First-principles data

We ran OFR2 on Si3Ge2Sn (I-4m2) (-1.2% uniaxial strain along [001]) and found that its strain-induced change in total energy is 0.712 meV per atom and its applied uniaxial stress (σ > 0 for tension) is -1.110 GPa.
We ran DFT-r2SCAN on La3RuZn2 (P4/mmm) (-2.4% biaxial strain in the (001) plane) and found that its lattice strain perpendicular to the (001) planes is 3.102 %.
When MgZnSSe (Pmm2) is calculated with mBEEF, the volume per atom is 23.1 Å3/atom.
We ran PET-OMat-S (machine-learned potential) on IrCo4 (I4/m) and found that its elastic modulus C44 is 139.5 GPa, its Hill-averaged Poisson ratio is 0.212, its polycrystalline longitudinal elastic wave velocity v_l is 4.659 km s⁻¹, its transverse sound velocity v_t of the polycrystalline aggregate is 2.816 km s⁻¹ and its Debye temperature Θ_D from the average sound velocity is 408.5 K.